Simulation summary

## Cs5KI6 (space group C2/m)
r²SCAN+rVV10 results
field gradient Vzz (K): 0.103 ×10²¹ V/m²
field gradient's asymmetry (K): 0.28
quadrupole coupling size (K): 0.150 MHz
highest NQR line (K): 0.076 MHz

## Bi2GeO5 (space group Cmc21)
r²SCAN shifted to the HSE06 gap results
onset of direct absorption at 1 per μm: 3.92 eV
calculated onset above band gap: 0.16 eV
onset of direct absorption at 10 per μm: 5.17 eV
direct absorption at 589 nm: 0.00 per μm
efficiency of an ideal solar cell 0.5 μm thick by direct absorption: 0.1 %

## Ca3MoN3 (space group Cmcm)
r2SCAN results
states at the Fermi level: 0.046 per eV per atom

## arsenopyrite-type iridium dinitride
r2SCAN results
distance to the next valence band: 0.00 eV

## Ir2FeGa (space group Fm-3m)
r2SCAN results
absorption of a small sphere in water (400 to 700 nm): 8.7 μm²/μm³
absorption of a small sphere in water (700 to 1350 nm): 4.1 μm²/μm³

## BaYPd8B2 (space group P6/mmm)
r2SCAN results
colour CIELAB (L*): 80
colour CIELAB (a*): -3
colour CIELAB (b*): 7
colour CIELAB (C*): 8

## monoclinic scandium sesquioxide
r2SCAN results
mean Bader charge (Sc): 2.08 e
mean Bader charge (O): -1.39 e

## Gd3Ni6Al2 (space group Im-3m)
r2SCAN results
electrons per atom (filled shells, Gd 5d): 2.4
band centre from the Fermi level (filled shells, Gd 5d): -2.53 eV
electrons per atom (filled shells, Gd 4f): 7.1
band centre from the Fermi level (filled shells, Gd 4f): -4.99 eV
electrons per atom (filled shells, Ni 3d): 8.9
band centre from the Fermi level (filled shells, Ni 3d): -2.04 eV